Relaxed structures from a DFT study of O on Sb's site at the Sb core of the 30° Shockley partial in GaSb (F-43m)

They can include metastable forms and reference structures, such as a clean host or a free molecule. Learned potentials proposed many of the starting structures, and made any amorphous part.

The host after the guest has left (288 Ga and 288 Sb atoms), relaxed in r2SCAN:
576
Lattice="23.1983 -21.2788 1.0439 21.9976 21.2788 -0.9209 0 0 17.3492" pbc="T T T"
Sb 13.535 10.211 -0.385
Ga 31.076 11.072 -0.322
Sb 18.595 6.632 -0.199
Sb 26.13 6.62 -0.166
Ga 21.109 7.503 -0.164
Ga 28.626 7.503 -0.224
Sb 21.083 10.16 -0.175
Sb 28.594 10.155 -0.229
Ga 23.591 11.038 -0.17
Ga 16.058 11.073 -0.248
Sb 16.08 13.733 -0.217
Ga 26.092 14.576 -0.164
Ga 18.653 3.975 -0.133
Ga 26.199 3.968 -0.109
Sb 23.592 13.695 -0.128
Ga 18.603 14.604 -0.141
Sb 26.12 17.231 -0.073
Sb 18.667 17.261 -0.051
Ga 21.191 18.157 -0.02
Ga 13.968 -3.1 0.233
Ga 29.062 -3.098 0.262
Sb 31.695 -7.501 0.435
Ga 11.551 -6.686 0.448
Sb 11.513 -4.041 0.415
Sb 34.23 -3.873 0.433
Ga 34.213 -6.559 0.536
Sb 9.066 -7.573 0.628
Ga 6.603 -3.133 0.78
Ga 36.778 -3.035 0.931
Sb 6.696 -0.477 1.094
Ga 4.27 0.496 1.072
Sb 44.611 -0.456 1.199
Ga 42.133 0.449 1.255
Sb 4.609 3.135 1.348
Sb 36.946 -0.391 1.411
Ga 7.166 4.02 1.482
Sb 7.198 6.673 1.529
Ga 37.321 4.058 1.621
Sb 37.358 6.697 1.651
Ga 9.736 7.52 1.707
Sb 34.838 3.215 1.823
Ga 32.364 7.563 1.791
Sb 32.341 10.203 1.813
Ga 12.264 11.111 1.758
Sb 12.372 3.093 1.858
Sb 29.889 6.632 1.933
Sb 14.822 6.659 1.87
Sb 17.317 10.186 1.936
Ga 27.341 11.033 1.949
Ga 14.873 4.003 1.961
Ga 29.948 3.977 2.002
Sb 22.37 6.618 2.013
Ga 17.337 7.529 1.959
Ga 24.873 7.497 2.004
Sb 24.842 10.151 1.994
Ga 19.832 11.057 1.992
Sb 19.844 13.715 2.032
Sb 27.331 13.685 1.987
Sb 32.523 -0.435 2.129
Sb 19.926 3.09 2.056
Sb 27.462 3.085 2.062
Ga 22.434 3.963 2.071
Ga 22.354 14.597 2.051
Sb 22.404 17.255 2.144
Ga 24.908 18.158 2.12
Sb 10.182 -0.461 2.236
Sb 25.124 -0.459 2.199
Sb 17.512 -0.443 2.201
Ga 20.026 0.437 2.191
Ga 27.617 0.432 2.162
Ga 12.626 0.468 2.233
Sb 20.276 -18.164 2.388
Ga 22.781 -17.266 2.365
Sb 22.845 -14.611 2.438
Sb 20.324 -7.521 2.438
Ga 22.827 -6.643 2.431
Sb 15.22 -3.982 2.415
Sb 22.761 -3.988 2.353
Ga 17.709 -3.092 2.352
Ga 25.265 -3.111 2.366
Ga 17.852 -13.704 2.491
Ga 25.359 -13.73 2.457
Sb 17.853 -11.054 2.506
Sb 25.377 -11.071 2.478
Ga 20.352 -10.175 2.467
Ga 27.894 -10.196 2.529
Sb 27.881 -7.534 2.493
Ga 15.288 -6.638 2.494
Sb 30.353 -3.979 2.474
Ga 32.863 -3.052 2.529
Ga 12.833 -10.178 2.624
Sb 12.796 -7.523 2.622
Ga 30.395 -6.638 2.576
Ga 10.257 -3.102 2.564
Sb 32.95 -11.082 2.697
Sb 35.482 -7.49 2.742
Ga 34.817 0.702 2.662
Ga 7.825 -6.713 2.825
Sb 7.826 -4.07 2.891
Ga 38.016 -6.646 2.985
Sb 38.071 -3.986 3.074
Ga 40.62 -3.122 3.172
Sb 3.071 -0.451 3.24
Ga 0.595 0.456 3.303
Ga 7.963 0.452 3.32
Sb 40.9 -0.469 3.41
Ga 38.432 0.397 3.507
Sb 8.39 3.083 3.658
Sb 38.547 3.088 3.731
Ga 36.111 7.575 3.83
Ga 10.976 3.889 3.949
Sb 10.992 6.582 3.91
Ga 33.632 4.167 3.981
Sb 33.595 6.773 3.97
Ga 13.513 7.51 4.011
Sb 13.518 10.189 3.956
Ga 31.095 11.045 4.01
Sb 18.602 6.633 4.142
Ga 28.635 7.51 4.108
Sb 28.599 10.16 4.104
Ga 16.042 11.066 4.093
Sb 16.062 13.732 4.126
Sb 16.155 3.097 4.158
Sb 23.706 3.081 4.249
Sb 31.212 3.09 4.154
Ga 18.665 3.978 4.212
Ga 26.2 3.963 4.225
Sb 26.139 6.618 4.168
Ga 21.112 7.507 4.176
Sb 21.087 10.163 4.161
Ga 23.594 11.042 4.167
Sb 23.598 13.699 4.206
Ga 18.586 14.599 4.204
Ga 26.099 14.584 4.174
Ga 23.85 0.428 4.349
Ga 31.278 0.409 4.307
Sb 26.136 17.242 4.259
Sb 18.641 17.257 4.304
Ga 21.159 18.154 4.327
Sb 21.352 -0.452 4.351
Sb 28.806 -0.457 4.384
Ga 16.281 0.447 4.388
Sb 24.012 -18.159 4.53
Sb 18.992 -3.986 4.518
Ga 21.488 -3.103 4.504
Sb 13.786 -0.465 4.47
Ga 19.03 -17.269 4.574
Ga 26.535 -17.257 4.557
Sb 19.09 -14.612 4.641
Sb 26.607 -14.6 4.637
Ga 21.591 -13.724 4.613
Sb 21.603 -11.066 4.634
Ga 24.11 -10.186 4.641
Sb 16.567 -7.522 4.648
Sb 24.089 -7.53 4.611
Ga 26.6 -6.655 4.645
Ga 19.063 -6.639 4.601
Sb 26.541 -4 4.559
Ga 13.981 -3.114 4.598
Ga 29.047 -3.101 4.604
Ga 29.128 -13.71 4.722
Sb 29.162 -11.049 4.725
Ga 16.6 -10.172 4.68
Sb 14.109 -11.065 4.758
Ga 31.688 -10.167 4.837
Sb 31.701 -7.492 4.774
Ga 11.535 -6.625 4.801
Sb 11.485 -3.952 4.774
Sb 34.251 -3.871 4.769
Ga 34.223 -6.556 4.872
Sb 9.075 -7.587 4.964
Ga 6.641 -3.165 5.114
Ga 36.823 -3.073 5.249
Ga 34.906 0.699 5.177
Sb 6.776 -0.507 5.414
Ga 4.33 0.464 5.424
Sb 44.52 -0.456 5.572
Ga 42.044 0.453 5.644
Sb 37.195 -0.456 5.696
Sb 4.585 3.12 5.679
Ga 7.121 4.018 5.788
Ga 37.35 4.064 5.913
Sb 7.187 6.672 5.859
Sb 37.368 6.702 5.975
Ga 9.726 7.513 6.039
Sb 34.88 3.199 6.073
Ga 12.259 11.11 6.095
Sb 12.318 3.033 6.189
Sb 14.8 6.625 6.206
Ga 32.358 7.56 6.173
Sb 32.346 10.193 6.168
Ga 14.844 3.958 6.287
Ga 29.937 3.978 6.301
Sb 22.379 6.622 6.348
Sb 29.881 6.632 6.271
Ga 17.321 7.509 6.293
Ga 24.879 7.497 6.336
Sb 24.842 10.149 6.329
Sb 17.309 10.17 6.269
Ga 19.827 11.045 6.327
Ga 27.341 11.022 6.286
Sb 27.326 13.671 6.325
Sb 32.747 -0.376 6.411
Sb 19.949 3.091 6.394
Sb 27.453 3.082 6.401
Ga 22.448 3.968 6.409
Sb 19.843 13.703 6.365
Ga 22.353 14.588 6.383
Ga 24.905 18.15 6.449
Sb 17.641 -0.454 6.516
Ga 20.119 0.441 6.513
Ga 27.562 0.428 6.538
Sb 22.403 17.246 6.471
Sb 25.081 -0.465 6.555
Sb 20.254 -18.161 6.732
Ga 22.763 -17.261 6.707
Sb 15.265 -4.012 6.746
Sb 22.754 -3.993 6.691
Ga 17.745 -3.106 6.683
Ga 25.259 -3.117 6.705
Ga 12.561 0.417 6.69
Sb 22.834 -14.606 6.78
Ga 17.862 -13.703 6.823
Ga 25.344 -13.715 6.802
Sb 17.854 -11.053 6.842
Sb 25.373 -11.058 6.82
Ga 20.354 -10.176 6.806
Sb 20.32 -7.523 6.776
Sb 27.887 -7.514 6.836
Ga 15.316 -6.665 6.826
Ga 22.823 -6.647 6.772
Sb 30.374 -3.953 6.807
Ga 12.848 -10.221 6.935
Ga 27.889 -10.174 6.88
Sb 12.833 -7.579 6.907
Ga 30.406 -6.617 6.912
Ga 32.891 -3.011 6.852
Sb 32.946 -11.087 7.032
Sb 35.475 -7.491 7.085
Ga 10.303 -3.267 7.073
Ga 7.821 -6.746 7.158
Sb 7.821 -4.11 7.246
Ga 38.006 -6.643 7.337
Sb 38.05 -3.979 7.444
Ga 40.594 -3.108 7.526
Sb 3.05 -0.459 7.552
Ga 0.596 0.462 7.609
Ga 7.94 0.486 7.566
Sb 10.292 -0.679 7.696
Sb 40.79 -0.446 7.816
Ga 38.296 0.491 7.953
Sb 8.395 3.094 7.953
Sb 38.517 3.152 8.087
Sb 10.989 6.588 8.243
Ga 36.113 7.557 8.167
Ga 10.982 3.9 8.281
Ga 33.643 4.002 8.296
Sb 33.629 6.657 8.299
Ga 13.512 7.509 8.344
Sb 13.519 10.187 8.289
Ga 31.082 11.036 8.343
Ga 28.625 7.494 8.449
Sb 28.594 10.144 8.443
Ga 16.045 11.058 8.427
Sb 16.171 3.09 8.483
Sb 31.175 3.116 8.481
Ga 18.673 3.984 8.54
Sb 18.607 6.638 8.474
Sb 26.131 6.616 8.508
Ga 21.118 7.509 8.51
Sb 21.087 10.164 8.498
Ga 23.594 11.04 8.504
Sb 16.072 13.722 8.459
Sb 23.594 13.697 8.544
Ga 18.596 14.598 8.535
Ga 26.095 14.574 8.509
Ga 31.396 0.474 8.552
Sb 23.708 3.078 8.59
Ga 26.201 3.964 8.565
Sb 26.123 17.229 8.588
Sb 18.661 17.257 8.629
Sb 14.019 -0.489 8.739
Sb 21.343 -0.455 8.719
Sb 28.899 -0.449 8.683
Ga 23.829 0.426 8.711
Ga 16.458 0.45 8.688
Ga 21.183 18.154 8.659
Ga 21.49 -3.107 8.848
Sb 24.008 -18.157 8.863
Ga 19.028 -17.264 8.925
Ga 26.527 -17.258 8.889
Ga 19.06 -6.646 8.944
Sb 18.997 -3.992 8.866
Sb 26.547 -3.992 8.899
Ga 14.035 -3.151 8.927
Ga 29.057 -3.097 8.936
Sb 19.084 -14.606 8.987
Sb 26.603 -14.603 8.97
Ga 21.589 -13.724 8.961
Sb 21.604 -11.066 8.978
Ga 16.595 -10.189 9.021
Ga 24.112 -10.186 8.988
Sb 16.566 -7.538 8.996
Sb 24.092 -7.528 8.953
Ga 26.606 -6.651 8.991
Ga 29.126 -13.724 9.063
Sb 14.1 -11.076 9.102
Sb 29.159 -11.061 9.064
Sb 31.692 -7.495 9.112
Ga 11.614 -6.84 9.131
Sb 11.629 -4.227 9.111
Sb 34.229 -3.871 9.11
Ga 31.683 -10.171 9.172
Ga 34.211 -6.556 9.212
Sb 9.091 -7.619 9.285
Ga 6.613 -3.154 9.43
Ga 36.777 -3.031 9.608
Sb 6.643 -0.479 9.617
Ga 4.224 0.477 9.76
Sb 44.615 -0.463 9.914
Ga 42.135 0.449 9.961
Sb 4.582 3.116 10.009
Sb 36.944 -0.387 10.087
Ga 7.138 3.977 10.128
Sb 7.191 6.64 10.195
Ga 37.32 4.062 10.3
Sb 37.354 6.701 10.33
Ga 9.722 7.51 10.373
Ga 12.258 11.104 10.429
Sb 12.365 3.051 10.5
Sb 34.836 3.219 10.501
Sb 14.816 6.641 10.534
Ga 32.362 7.554 10.468
Sb 32.344 10.189 10.491
Sb 10.39 -0.702 10.614
Ga 14.87 3.981 10.611
Sb 29.888 6.626 10.608
Ga 17.333 7.521 10.627
Sb 17.315 10.18 10.609
Ga 27.341 11.024 10.621
Sb 19.942 3.09 10.731
Sb 27.46 3.082 10.738
Ga 22.443 3.967 10.746
Ga 29.946 3.972 10.678
Sb 22.375 6.62 10.686
Ga 24.877 7.496 10.677
Sb 24.843 10.148 10.667
Ga 19.831 11.054 10.664
Sb 19.845 13.713 10.706
Sb 27.335 13.672 10.655
Ga 22.357 14.595 10.724
Sb 32.518 -0.435 10.804
Ga 12.75 0.436 10.846
Ga 27.612 0.43 10.84
Sb 22.41 17.254 10.818
Ga 24.922 18.145 10.785
Sb 17.626 -0.454 10.905
Sb 25.118 -0.458 10.881
Ga 20.105 0.441 10.886
Sb 22.76 -3.989 11.032
Ga 17.75 -3.108 11.034
Ga 25.264 -3.11 11.044
Sb 20.273 -18.163 11.072
Ga 22.78 -17.268 11.052
Sb 22.843 -14.613 11.125
Ga 20.35 -10.175 11.146
Sb 20.322 -7.522 11.118
Ga 22.825 -6.643 11.111
Sb 15.272 -4.017 11.106
Ga 17.85 -13.705 11.17
Ga 25.359 -13.736 11.152
Sb 17.85 -11.055 11.187
Sb 25.375 -11.076 11.165
Ga 27.894 -10.206 11.232
Sb 27.879 -7.541 11.182
Ga 15.317 -6.67 11.175
Sb 30.347 -3.979 11.15
Ga 10.353 -3.296 11.224
Ga 32.858 -3.052 11.204
Ga 12.856 -10.246 11.305
Sb 12.847 -7.613 11.311
Ga 30.39 -6.639 11.255
Ga 34.811 0.705 11.336
Sb 32.944 -11.09 11.366
Sb 35.478 -7.495 11.416
Ga 7.841 -6.767 11.467
Sb 7.867 -4.139 11.506
Ga 8.15 0.407 11.605
Ga 38.012 -6.65 11.66
Sb 38.067 -3.989 11.75
Ga 40.617 -3.126 11.852
Sb 3.151 -0.478 11.971
Ga 0.644 0.448 12.019
Sb 40.888 -0.471 12.098
Ga 38.422 0.4 12.191
Sb 8.464 3.008 12.255
Sb 38.544 3.091 12.412
Ga 36.111 7.57 12.521
Ga 11.01 3.902 12.597
Sb 11 6.588 12.566
Sb 13.521 10.188 12.625
Ga 33.628 4.169 12.661
Sb 33.592 6.776 12.652
Ga 13.519 7.51 12.675
Ga 31.092 11.042 12.686
Sb 16.153 3.098 12.822
Sb 31.209 3.09 12.831
Sb 18.603 6.634 12.811
Sb 26.139 6.616 12.844
Ga 21.114 7.507 12.847
Ga 28.634 7.506 12.783
Sb 21.089 10.164 12.834
Sb 28.597 10.155 12.778
Ga 23.596 11.042 12.839
Ga 16.044 11.065 12.766
Sb 16.064 13.731 12.8
Ga 26.11 14.581 12.844
Sb 23.707 3.082 12.927
Ga 18.666 3.979 12.879
Ga 26.2 3.963 12.902
Sb 23.606 13.7 12.877
Ga 18.589 14.597 12.879
Sb 26.16 17.24 12.919
Ga 23.859 0.431 13.043
Ga 31.273 0.409 12.983
Ga 16.335 0.453 13.04
Sb 18.647 17.256 12.979
Ga 21.169 18.149 13.003
Sb 13.854 -0.479 13.079
Sb 21.367 -0.451 13.063
Sb 28.802 -0.457 13.062
Sb 24.032 -18.167 13.214
Ga 26.565 -17.288 13.248
Sb 19.004 -3.988 13.213
Sb 26.538 -3.998 13.238
Ga 21.497 -3.103 13.19
Ga 19.028 -17.268 13.256
Sb 19.087 -14.611 13.322
Sb 26.623 -14.628 13.327
Ga 21.587 -13.724 13.295
Sb 21.599 -11.066 13.315
Ga 24.107 -10.186 13.323
Sb 16.572 -7.527 13.345
Sb 24.086 -7.53 13.291
Ga 26.597 -6.653 13.326
Ga 19.066 -6.641 13.287
Ga 13.995 -3.136 13.257
Ga 29.045 -3.101 13.281
Ga 29.162 -13.788 13.433
Sb 29.174 -11.105 13.416
Ga 16.6 -10.176 13.365
Sb 31.697 -7.503 13.447
Sb 11.533 -4.064 13.444
Sb 34.245 -3.877 13.442
Sb 14.112 -11.074 13.464
Ga 31.686 -10.181 13.512
Ga 11.565 -6.709 13.46
Ga 34.218 -6.563 13.545
Sb 9.075 -7.594 13.636
Ga 6.686 -3.211 13.693
Sb 7.15 -0.605 13.823
Ga 36.816 -3.077 13.923
Ga 34.896 0.699 13.85
Ga 4.551 0.42 14.137
Sb 44.531 -0.462 14.255
Ga 42.048 0.454 14.322
Sb 37.181 -0.46 14.372
Sb 4.664 3.078 14.364
Ga 7.251 3.812 14.517
Ga 37.346 4.064 14.595
Sb 7.249 6.531 14.56
Sb 34.877 3.198 14.749
Sb 37.365 6.702 14.664
Ga 9.745 7.498 14.714
Sb 12.309 3.075 14.85
Ga 12.261 11.105 14.766
Sb 14.802 6.633 14.874
Sb 29.881 6.636 14.949
Ga 32.355 7.573 14.854
Sb 17.312 10.173 14.943
Sb 32.339 10.209 14.853
Ga 14.845 3.966 14.954
Ga 29.938 3.982 14.977
Sb 22.372 6.618 15.023
Ga 17.325 7.511 14.963
Ga 24.875 7.493 15.011
Sb 24.836 10.144 15.004
Ga 19.83 11.045 15
Ga 27.335 11.014 14.96
Sb 19.85 13.705 15.038
Sb 27.315 13.66 15
Sb 9.874 -0.634 15.146
Sb 32.742 -0.379 15.084
Ga 12.428 0.429 15.114
Sb 19.936 3.092 15.07
Sb 27.454 3.085 15.078
Ga 22.44 3.965 15.084
Ga 22.361 14.589 15.056
Sb 22.423 17.247 15.143
Ga 24.934 18.143 15.12
Sb 25.087 -0.461 15.244
Sb 17.591 -0.447 15.219
Ga 20.085 0.443 15.208
Ga 27.567 0.431 15.221
Sb 20.262 -18.161 15.409
Ga 22.775 -17.269 15.386
Sb 15.248 -3.995 15.435
Sb 22.756 -3.99 15.375
Ga 17.731 -3.1 15.365
Ga 25.259 -3.112 15.385
Sb 22.839 -14.611 15.455
Ga 17.857 -13.701 15.503
Ga 25.352 -13.726 15.478
Sb 17.852 -11.052 15.526
Sb 25.377 -11.066 15.494
Ga 20.351 -10.173 15.486
Sb 20.32 -7.52 15.461
Sb 27.89 -7.525 15.508
Ga 15.302 -6.649 15.51
Ga 22.822 -6.644 15.451
Sb 30.374 -3.958 15.481
Ga 32.889 -3.014 15.526
Ga 12.841 -10.2 15.636
Ga 27.897 -10.189 15.551
Sb 12.817 -7.556 15.624
Ga 30.407 -6.624 15.586
Ga 10.228 -3.208 15.614
Sb 32.949 -11.1 15.703
Sb 35.474 -7.495 15.756
Ga 7.801 -6.747 15.829
Sb 7.778 -4.115 15.907
Ga 38.005 -6.645 16.009
Sb 38.049 -3.982 16.115
Ga 40.594 -3.111 16.199
Sb 3.141 -0.469 16.205
Ga 0.655 0.46 16.26
Sb 40.777 -0.448 16.48
Ga 38.287 0.488 16.62
Sb 8.555 3.02 16.81
Sb 38.518 3.146 16.76
Sb 11.034 6.641 16.923
Ga 36.109 7.57 16.851
Ga 11.045 3.978 16.991
Ga 33.644 4.005 16.971
Sb 33.628 6.662 16.975
Ga 13.545 7.543 17.022
Ga 31.402 0.475 17.228
Sb 16.135 3.099 17.162
Sb 31.176 3.118 17.156
Ga 8.921 0.395 17.332
Ga 16.259 0.446 17.329
Sb 23.704 3.082 17.266
Sb 13.74 -0.457 17.355
Sb 21.323 -0.452 17.402
Sb 28.908 -0.449 17.359
Ga 23.817 0.429 17.391
Sb 24.038 -18.16 17.534
Sb 18.982 -3.982 17.548
Ga 21.48 -3.104 17.526
Ga 19.027 -17.265 17.597
Ga 26.567 -17.277 17.563
Sb 26.623 -14.617 17.636
Ga 21.589 -13.724 17.63
Sb 21.606 -11.066 17.649
Sb 24.096 -7.527 17.624
Ga 19.051 -6.637 17.623
Sb 26.551 -3.991 17.57
Sb 19.085 -14.607 17.659
Ga 29.155 -13.758 17.715
Sb 29.172 -11.084 17.724
Ga 16.589 -10.176 17.7
Ga 24.113 -10.184 17.656
Sb 16.555 -7.523 17.678
Ga 26.608 -6.649 17.657
Sb 14.093 -11.059 17.794
Ga 31.69 -10.179 17.844
